Computed values

With mTASK, we obtain for LaPbSbO₆ [P312, trigonal] (remark: doubtful) a reciprocal of the direction-averaged inverse hole effective mass of 2.214 m0. Calculations on Mg₂HgCd₃S₃Te₃ [P31m, trigonal] with vdW-DF-C09 yield a reciprocal of the direction-averaged inverse hole effective mass of 0.264 m0, a VRH shear modulus G of 10.39 GPa, a Hill-averaged Young's modulus of 29.19 GPa, a highest phonon frequency at q = 0 for the cell used in the calculation of 361.6 cm-1, a Poisson's ratio (Voigt–Reuss–Hill average) of 0.405 and a longitudinal acoustic velocity (polycrystalline average) of 3.553 km s⁻¹.